Computed values

Formula  Symmetry  Case  Method  Remark  Result
(101)-oriented α-cristobalite SiO2 with 2.4 O–TMS and 2.4 OH surface groups per 100 Å²  -  band of the antisymmetric Si-O stretch of O bonded to two Si (the higher in wavenumber of 2 such; one mode per cell), supercell cross-section 1.6 nm²  rev-vdW-DF2  such values missed their lab check in r2SCAN+rVV10; one of several forms of this termination  harmonic wavenumber 1089 cm-1
otherwise H-covered Si(001)-2×1  -  band of the umbrella of GeH3 bonded to Si (2 modes per cell) at the reacting site after the step Ge2H6(g) → GeH3* + GeH3* (at the two atoms of one dimer (bare Si and bare Si)), 2.4 nm² cell  DFT (PBEsol)  the product may have lower forms  harmonic band position averaged over modes with intensities as weights 734 cm-1
hydroxylated α-Al2O3(0001) (15.3 bridging OH/nm²)  -  band of the C-H stretch of CH bonded to two C (the higher in wavenumber of 2 such; one mode per cell) at the reacting site after the step O-H* + Hf(MeCp)2Me(OMe) → O-Hf(MeCp)2(OMe)* + CH4, supercell cross-section 1.4 nm²  rev-vdW-DF2  such values missed their lab check in r2SCAN+rVV10; the product may have lower forms  harmonic wavenumber 3140 cm-1
4H-SiC  P63mc  interstitial C next to interstitial N, 4H polytype, charge -1, C1 symmetry, local vibrational mode: the 3rd highest of 7  HSE06 at r2SCAN's lattice  -  harmonic wavenumber 1104 cm-1
β-Si3N4(0001) surface terminated with 6.0 NH2 and 6.0 NH per nm²  -  band of the Si-N stretch of NH2 bonded to Hf and Si (mixed with the motion of the slab's own bonds; 4 modes per cell) at the reacting site after the step N-HfCl3* + NH3 → N-HfCl2(NH2)* + HCl (earlier: HfCl4 binds at N-H and loses Cl as HCl), supercell cross-section 1.5 nm²  r2SCAN+rVV10  such values missed their lab check in r2SCAN+rVV10; the product may have lower forms; less sure, as it couples to atoms that were held  harmonic band position averaged over modes with intensities as weights 800 cm-1; harmonic freq. (deuterated, H → D) 770 cm-1
hydroxylated monoclinic HfO2(-111), with 2.3 terminal OH and 2.3 bridging OH per nm²  -  gain peak (mostly the antisymmetric C-H stretch of CH3 bonded to C) in the infrared difference spectrum (after less before, reacting groups only, field normal to the surface, 20 cm-1 line width) of the step OH* + EtSH → SEt* + H2O, 1.3 nm² cell  r2SCAN+rVV10  such values missed their lab check in r2SCAN+rVV10; the product may have lower forms  harmonic wavenumber 3081 cm-1
GaN (gallium mononitride)  -  interstitial hydrogen atom neighboring an interstitial hydrogen atom, charge 0, C3v symmetry, local vibrational mode: the highest of 3, mainly a stretch of H-H  HSE06 at r2SCAN's lattice  -  harmonic wavenumber 4447 cm-1
Ge(110) covered with hydrogen except at the reacting site  -  band of the antisymmetric deformation of CH3 bonded to Si (2 modes per cell) at the reacting site after the step SiH3CH3(g) → SiH2CH3* + H* (at two bonded surface atoms (bare Ge and bare Ge)), supercell cross-section 1.4 nm²  DFT (PBEsol)  the product may have lower forms  harmonic band position averaged over modes with intensities as weights 1375 cm-1